First-principles data

crystal	symmetry	system	theory	remark	result	measured
Ga4Sb3As	P-43m	-	GGA-PBEsol	-	mass density 5.524 g/cc; average nearest-neighbor distance 2.553 Å; lattice parameter a 6.002 Å; average distance from As to its 4 nearest neighbors 2.506 Å; average distance from Sb to its 4 nearest neighbors 2.631 Å	-
rhombohedral Sn3Ge3N8	R3, #146	neutral Ge self-interstitial, 28-atom cell	GGA-PBEsol	-	maximum host-atom displacement 1.151 Å	-
NbPO5	P4/nmm	neutral Nb vacancy, 28-atom cell	GGA-PBEsol	-	total spin magnetic moment of the cell 5 μB; maximum local spin moment 1.239 μB	-
monoclinic Zn4TeSSe2	Cm, #8	-	Stillinger-Weber (force field)	-	V/N 24 Å3/atom	-
cubic Mg3CdS4	Pm-3m, #221	-	r2SCAN meta-GGA	-	highest Gamma-point phonon wavenumber of the calculated cell 297.3 cm-1; ΔE_mix vs. Fm-3m CdS and Fm-3m MgS 26.64 meV per atom	-
monoclinic NaAgGeS3	P21, #4	-	GGA-PBE	doubtful	reciprocal of the direction-averaged inverse hole effective mass 1.335 m_e	-
wurtzite InN	-	-	SevenNet-l3i5+D3(BJ) (machine-learned potential)	-	ΔHf 0.0 eV atom⁻¹	formation enthalpy -4.8 kcal/mol (298 K)
rhombohedral NaAgTiWO6	R3, #146	-	GGA-PBE	-	mean electronic dielectric constant ε∞ 6.438; static refractive index n(0) averaged over directions 2.537	-
orthorhombic HfSiC2	Cmc21, #36	Bi substituting for Si, under +1.5% of biaxial strain in the (10-10) plane (on the ordered crystal's own axes), 1 in 8	r2SCAN meta-GGA	doubtful: it includes the strain energy of another functional's geometry	substitutional energy 3.5 eV	-
sulvanite-type Cu3TaSe4	-	neutral Se vacancy, 32-atom cell, from the pure elements	MACE-MPA-0 (machine-learned potential)	-	ΔEf 3.1 eV	-
MgO	-	thin film exposing the (0001) face, about 11 Å thick, with Ni for the outermost Mg	DFT-LDA	-	DOS near EF (about ±0.2 eV) 0.639 states/eV per atom; spin polarization near the Fermi level -70.91 %; maximum local spin moment 1.419 μB	-
orthorhombic Ti3CN2(010) slab	Immm, #71	4.2 Å film	GGA-PBEsol	-	work function Φ 3.0 eV	-
rhombohedral KO3Br(11-20) slab	R3m, #160	17.8 Å film	r²SCAN+D3(BJ)-ATM	-	ionization energy 6.7 eV	-
monoclinic AlNbO4(100) slab	-	11.7 Å film	revPBE	-	CBM depth below vacuum 4.2 eV	-
trigonal HfZrS4	P-3m1, #164	As substituting for S (site 2 of 4), 1 in 24	PBE+D3(BJ)	doubtful	total spin magnetic moment of the cell 0.121 μB; maximum local spin moment 0.024 μB	-
tetragonal BaCu2PAs(100) slab	I4mm, #107	8.2 Å film	GGA-PBEsol	-	work function Φ 4.1 eV	-
hexagonal CuInO2	P63/mmc, #194	N substituting for O, 25% N	DFT-LDA	-	lattice parameter a 3.262 Å; unit cell dimension c 11.47 Å; mean shortest interatomic distance from the doping site 1.741 Å; volumetric strain based on volume per atom 0.574 %	-
Ti2SnS3Se3	-	sheet	SevenNet-l3i5 (machine-learned potential)	-	ΔHf -0.9 eV atom⁻¹	-
trigonal Al2PAs(11-20) slab	P3m1, #156	5.9 Å film	r2SCAN meta-GGA	-	ionization energy 5.8 eV	-
monoclinic InAlO3(100) slab	C2/m, #12	6.3 Å film	GGA-PBE	doubtful: it includes the strain energy of another functional's geometry	surface energy 0.3 J m⁻²	-
α-quartz BeF2	-	Li substituting for Be, 5.56% Li	WC	-	calculated largest Eg near the Fermi energy 8.000 eV; calculated E_gap (HOMO-LUMO) 0.029 eV	-
monoclinic GeSiN2O(010) slab	Cm, #8	7.5 Å film	HSE03	-	CBM depth below vacuum 4.7 eV	-
monoclinic YLuTa2O8	C2, #5	W substituting for Ta (site 1 of 2), 1 in 4	SCAN	-	total spin magnetic moment of the cell 1 μB; maximum local spin moment 0.732 μB	-
rhombohedral TlPF6	R-3m, #166	Pb substituting for Tl, under -1% of biaxial strain in the (0001) plane (on the ordered crystal's own axes), 1 in 4	HSE06@PBE	-	calculated largest Eg near the Fermi energy 4.998 eV; calculated E_gap (HOMO-LUMO) 1.366 eV; total spin magnetic moment of the cell 1 μB; maximum local spin moment 0.250 μB	-
monoclinic WMoSe4	C2/m, #12	Bi substituting for Mo, 1 in 4	PBE+D3(BJ)	doubtful	total spin magnetic moment of the cell 0.222 μB; maximum local spin moment 0.031 μB	-
rhombohedral BaCaF4	R-3m, #166	Lu substituting for Ba, 1 in 4	HSE06@PBE	-	calculated largest Eg near the Fermi energy 6.891 eV; calculated E_gap (HOMO-LUMO) 0.652 eV; total spin magnetic moment of the cell 1 μB; maximum local spin moment 0.032 μB	-
monoclinic TaNb4Ru5(100) slab	C2/m, #12	6.6 Å film	GGA-PBEsol	-	work function Φ 4.2 eV	-
cubic Si5C3	P-43m, #215	-	GGA-PBEsol	-	mass density 2.927 g/cc; average nearest-neighbor distance 1.988 Å; lattice parameter a 4.643 Å; average distance from C to its 4 nearest neighbors 1.960 Å; average distance from Si to its 4 nearest neighbors 2.049 Å	-
hexagonal ZrN	P63/mmc, #194	-	GGA-PBEsol	-	lattice parameter a 3.170 Å; unit cell dimension c 5.642 Å; mass density 7.117 g/cc; average nearest-neighbor distance 2.311 Å; minimum nearest-neighbour distance 2.311 Å	ZrN (phase not stated): density 7.09 g/cm³ (cubic)
triclinic InGaAl6As8	P1, #1	-	GGA-PBEsol	-	ΔHf -0.4 eV atom⁻¹	-
hexagonal PdNi	P-6m2, #187	-	RPBE	-	magnetic moment 0.6 μB per atom	-
fct CoPt(101) slab	-	13.1 Å film	GGA-PBEsol	-	work function Φ 5.3 eV	-